{"formula": "Sr4MgZnSb2As2", "sg": "Cm", "xc": "M06-SX", "remark": "doubtful: it includes the strain energy of another functional's geometry", "energy of mixing from Sr4MgZnSb4 and Sr4MgZnAs4 in the Cm structure [meV/atom]": 6.554}
{"formula": "monoclinic As3 Mg1 Sb1 Sr4 Zn1", "sg": "Cm", "xc": "M06-SX", "remark": "doubtful: it includes the strain energy of another functional's geometry", "energy of mixing from Sr4MgZnSb4 and Sr4MgZnAs4 in the Cm structure [meV/atom]": 11.53}